Calculated properties

With PET-MAD-S 1.6 (machine-learned potential), we obtain for TiMo3N4 (space group P-6m2) (+3% biaxial strain in the (11-20) plane) an E_strained − E_unstrained of 29.92 meV/atom and an average of the two in-plane principal stresses (tension taken as positive) of 15.90 GPa.
With GGA-PBEsol, we obtain for tetragonal tantalum dioxide fluoride (space group P4/mmm, no. 123) (under uniaxial strain of -1.5% in the [110] direction) an E_strained − E_unstrained of 2.362 meV/atom and a uniaxial stress σ (positive in tension) of -3.118 GPa.
Calculations on orthorhombic Co5FePt6 (space group Cmmm, no. 65) ((001) biaxial strain, ε = +3%) with EAM (force field) yield an E_strained − E_unstrained of 22.41 meV/atom and an average of the two in-plane principal stresses (tension taken as positive) of 9.353 GPa.
Calculations on rhombohedral As3GaIn3Sb (space group R3m, no. 160) ((0001) biaxial strain, ε = +0.5%) with MACE-MPA-0 (machine-learned potential) yield an E_strained − E_unstrained of 0.465 meV/atom and an average of the two in-plane principal stresses (tension taken as positive) of 0.499 GPa.
Calculations on monoclinic AlAs2Ga (space group Cm, no. 8) (+1.5% [100] uniaxial strain, lateral dimensions fixed) with CHGNet 0.3.0 (machine-learned potential) yield an E_strained − E_unstrained of 1.117 meV/atom and a uniaxial stress σ (positive in tension) of 1.000 GPa.
Calculations on monoclinic Bi2Na3 (space group C2/c, no. 15) (under uniaxial strain of -1.2% in the [100] direction) with GGA-PBEsol yield an E_strained − E_unstrained of 0.441 meV/atom and a uniaxial stress σ (positive in tension) of -0.327 GPa.
With r²SCAN, we obtain for CuPt-ordered GaInSb2 ((0001) biaxial strain, ε = +0.75%) an E_strained − E_unstrained of 1.078 meV/atom and an average of the two in-plane principal stresses (tension taken as positive) of 0.718 GPa.
Calculations on zincblende iron mononitride ((001) biaxial strain, ε = +0.5%) with PET-OMat-S (machine-learned potential) yield an E_strained − E_unstrained of 0.117 meV/atom and an average of the two in-plane principal stresses (tension taken as positive) of 0.660 GPa.
Calculations on Cs2SnI6 (space group Fm-3m) (-0.75% uniaxial strain along [111]) with GGA-PBE yield an E_strained − E_unstrained of 0.105 meV/atom and a uniaxial stress σ (positive in tension) of -0.086 GPa.
Calculations on α-scandium ((10-10) biaxial strain, ε = +2.25%) with MACE-MPA-0 (machine-learned potential) yield an E_strained − E_unstrained of 6.948 meV/atom and an average of the two in-plane principal stresses (tension taken as positive) of 1.984 GPa.
With PET-OMat-S (machine-learned potential), we obtain for hexagonal Al3C6Zr4 (space group P63/mmc, no. 194) (under uniaxial strain of +1% in the [11-20] direction) an E_strained − E_unstrained of 1.344 meV/atom and a uniaxial stress σ (positive in tension) of 3.431 GPa.
With SevenNet-l3i5 (machine-learned potential), we obtain for trigonal AuBiCuSn (space group P3m1, no. 156) ((11-20) biaxial strain, ε = +1%) an E_strained − E_unstrained of 0.939 meV/atom and an average of the two in-plane principal stresses (tension taken as positive) of 0.654 GPa.
With GGA-PBEsol, we obtain for tetragonal AlGa2N3 (space group I-4m2, no. 119) (+3% [100]/[001] shear strain) an E_strained − E_unstrained of 4.964 meV/atom and a shear stress component of 4.793 GPa.
With PET-OMat-S (machine-learned potential), we obtain for moissanite-6H (carborundum) ((10-10) biaxial strain, ε = +2%) an E_strained − E_unstrained of 13.21 meV/atom and an average of the two in-plane principal stresses (tension taken as positive) of 9.741 GPa.
Calculations on 1T-SnSe2 (space group P-3m1) (-1% uniaxial strain along [1-100]) with PBE+D3(BJ) yield an E_strained − E_unstrained of 0.723 meV/atom and a uniaxial stress σ (positive in tension) of -0.903 GPa.
With r²SCAN, we obtain for tetragonal Nb2O6PbSr (space group P4/mmm, no. 123) ((001) biaxial strain, ε = +2.4%) (remark: doubtful) an E_strained − E_unstrained of 16.29 meV/atom.